First-principles data

Compound, Symmetry, Method, Total magnetic moment per atom [μ_B/atom]
YbPtZn, Pnma, DFT-r2SCAN, 0.00
NaSn2P2, P-3m1, r²SCAN+rVV10, 0.00